Calculated properties

formula  symmetry  theory  alloy formation enthalpy from the R-3m parent compounds HfS2 and ZrS2 [meV per atom]
ordered Hf0.75Zr0.25S2  R-3m, No. 166  HSE06+D3  0.831